The reaction Ti-O + NH3 → Ti-NH2 + H-O of one molecule with one Ti-O bond in TiSi$_{2}$O$_{6}$ (amorphous) (for one 1.93 Å Ti–O linkage taken as typical, its attacked Ti having 5 bonds to O and its outgoing O bridging 3 Ti at 92° and 128° to the linkage, computed at the transition state) was studied in r2SCAN+rVV10 (remark: a learned potential made the glass; other bonds change too), where its net charge on the attacked Ti by Bader partitioning equals 2.25 e, its Bader charge q(O) of the leaving atom equals -1.24 e, its Bader charge on the N atom of the molecule equals -1.37 e and its Bader charge on the transferred H atom equals 0.65 e.